When Ta4Ni2C (Fd-3m, cubic) is calculated with r2SCAN meta-GGA, the mean Bader charge (Ta) is 1.00 e, the mean Bader charge (Ni) is -0.94 e and the mean Bader charge (C) is -2.11 e.
When ZrPdAgIn (F-43m, cubic) is calculated with r2SCAN meta-GGA, the reflectance (450 nm) is 37 %, the reflectance (550 nm) is 40 %, the reflectance (633 nm) is 43 % and the reflectance (650 nm) is 46 %.
When Au4Zn5 (C2/m, monoclinic) is calculated with r2SCAN meta-GGA, the interband ε2 (0.5 eV) is 92, the interband ε2 (0.75 eV) is 52, the interband ε2 (1 eV) is 22, the interband ε2 (1.25 eV) is 19, the interband ε2 (1.5 eV) is 20 and the interband ε2 (2 eV) is 15.
We ran HSE06 hybrid DFT on CaSn(SO4)3 (R3c, rhombohedral) and found that its computed band gap is 4.69 eV.
We ran r2SCAN meta-GGA on Y2Au3ZnAl4 (P-4m2, tetragonal) and found that its elastic constant (C11) is 167 GPa, its elastic constant (C12) is 57.2 GPa, its elastic constant (C13) is 91.5 GPa, its elastic constant (C33) is 152 GPa, its elastic constant (C44) is 44.2 GPa and its elastic constant (C66) is 39.4 GPa.
We ran r2SCAN+U on double perovskite Sm2CoMnO6 and found that its bulk modulus is 183 GPa.
We ran r2SCAN+rVV10 shifted to the HSE06 gap on Fr6SnCl8 (R-3, rhombohedral) and found that its refractive index at long wavelengths is 1.74, its electronic permittivity is 3.02, its refractive index at 589 nm is 1.77, its birefringence at long wavelengths is 0.002, its birefringence at 589 nm is 0.003 and its Abbe number is 28.
When double perovskite La2MgRhO6 is calculated with HSE06 hybrid DFT, the electron effective mass is 4.10 m_e.
We ran r2SCAN meta-GGA on Sc4Ag (I4/mmm, tetragonal) and found that its formation energy is -0.07 eV/atom.
When TiWO4 (Cmmm, orthorhombic) is calculated with r2SCAN+U, the electron effective mass is 1.00 m_e.
We ran r2SCAN meta-GGA on Y6PN2S3 (C2/m, monoclinic) and found that its nearest neighbours (Y–N) is 2.43 Å, its nearest neighbours (Y–P) is 2.68 Å and its nearest neighbours (Y–S) is 2.70 Å.
We ran r2SCAN+rVV10 on Rb2NaLaCl6 (P2_1/c, monoclinic) and found that its nearest neighbours (Na–Cl) is 2.74 Å, its nearest neighbours (La–Cl) is 2.77 Å and its nearest neighbours (Rb–Cl) is 3.28 Å.
We ran r2SCAN meta-GGA on Ca5Ga5Sn (P-6m2, hexagonal) and found that its plasma frequency is 2.66 eV, its rms Fermi velocity is 4.29 ×10⁵ m/s, its resistivity times mean free path is 31.6 ×10⁻¹⁶ Ω m², its lowest plasma frequency is 2.44 eV, its highest plasma frequency is 2.76 eV and its resistivity times mean free path along best axis is 28.8 ×10⁻¹⁶ Ω m².
We ran r2SCAN meta-GGA on Cu2AgZn (Cmcm) and found that its unscreened plasma energy of free electrons is 8.20 eV, its least unscreened plasma energy over polarisations is 7.35 eV, its plasmonic quality −ε1/ε2 at 633 nm is 3.1, its sunlight absorbed by an opaque piece is 17 %, its daylight through a 10 nm film is 41 % and its width of hyperbolic range is 0.00 eV.
We ran r2SCAN+rVV10 on CsTaVS5 (P-1, triclinic) and found that its hole mass (at 11° from c) is 5.4 m_e and its hole mass (at 13° from a) is 22 m_e.
When BaGa2Sn (Pnma, orthorhombic) is calculated with r2SCAN meta-GGA, the resistivity times mean free path along worst axis is 76.6 ×10⁻¹⁶ Ω m².